Q: What does ωB97M-V/SMD//B3LYP-D4 give for the aqueous cleavage of the Si-N bond of Si(NHSiH3)F2-NHSiH3 (a cluster model of silicon nitride) by OH⁻ with N(CH3)4⁺ (3 further explicit waters, etchant at 1 mol/L, its parts already together, associative path) (remark: this method missed its lab check; the vibrations don't confirm a saddle)?
A: The electronic energy of the first transition state relative to the separated reactants (Si-O forms and H transfer) is -34.2 kJ/mol.

Q: What does ωB97M-V/SMD//B3LYP-D4 give for wet-chemical oxidation of the Ge-Ge bond in the germanium model cluster GeH(GeH3)(OH)-GeH3 by aqueous H2O2 containing HCl (nonconcerted oxidation, 3 additional explicit H₂O, 1 M preformed etchant complex) (remark: this method missed its lab check; no saddle was found, so a constrained structure stands in for it)?
A: The electronic energy of the first transition state relative to the separated reactants (Ge-O forms) is -29.9 kJ/mol.